{"formula": "β-Si3N4(0001) with 6.0 NH2 and 6.0 NH per nm²", "case": "band of the symmetric N-H stretch of hydrogen-bonded NH2 bonded to N (one mode per cell) at the reacting site after the step N-MoF5* + N2H4 → N-MoF4(NHNH2)* + HF (earlier: MoF6 binds at N-H and loses F as HF; one surface proton had also moved), 1.5 nm² cell", "xc": "PBEsol", "remark": "not checked against measurements; the product may have lower forms; rough, from few k-points", "in-plane IR intensity per cell (x + y) [km/mol]": 12}
{"formula": "otherwise hydrogen-terminated Si(110) surface", "case": "band of the twist of SiH2 bonded to Cl and Si (one mode per cell) at the reacting site before the step SiH2Cl* → SiH* + HCl(g) (at two bonded surface atoms (Si-SiH2Cl and Si-H)), in-plane cell area of 1.3 nm²", "xc": "r2SCAN+rVV10", "remark": "not checked against measurements; this method's intensities are noisy on Si and Ge, and weak ones by twofold or more", "infrared intensity I⊥ (per cell, field perpendicular to the surface plane) [km/mol]": 0.0}